| Formula | Case | Theory | Remark | O 1s binding energy shift in the initial-state approximation, relative to the O mean in the pristine film [eV] | O 1s binding energy shift in the initial-state approximation, relative to the same atom without the defect [eV] |
|---|---|---|---|---|---|
| amorphous form of InGaZnO4 | O atom (bonded to 3 In and 1 Zn; 3.51 Å from the defect) at an O vacancy (charge 0; the missing O was bonded to 2 In and 1 Zn; nearest metals In at 1.8 Å, In at 1.8 Å, Zn at 2.9 Å, Zn at 3.4 Å and Ga at 3.6 Å) | r2SCAN meta-GGA | not checked against measurements; a learned potential made the glass; with the core hole its sign may differ | -0.21 | 0.01 |